Calculated properties

Q: What does r²SCAN+rVV10 give for Ta2PtS7 (space group C2/m)?
A: The elastic shear modulus is 25.5 GPa, the E-modulus is 62.6 GPa, the Poisson's ratio is 0.23, the crystallographic density Dx is 6.59 g cm⁻³, the incompressibility K is 29.3 GPa and the elastic anisotropy index Aᵁ is 5.5.

Task: estimate the r²SCAN result for Ba2GaSn3 (space group No. 25).
Answer: E_form -0.60 eV per atom

Q: What does r²SCAN give for Ta2MnRu3 (space group No. 123)?
A: The N(EF) with SOC is 0.30 per eV per atom and the cohesive energy including spin-orbit coupling is 6.53 eV per atom.

Task: estimate the r²SCAN result for europium hexaboride (space group No. 221).
Answer: europium 5d density of states at the Fermi energy per eV per europium atom 0.052, europium 4f density of states at the Fermi energy per eV per europium atom 1.61 and boron 2p density of states at the Fermi energy per eV per boron atom 0.036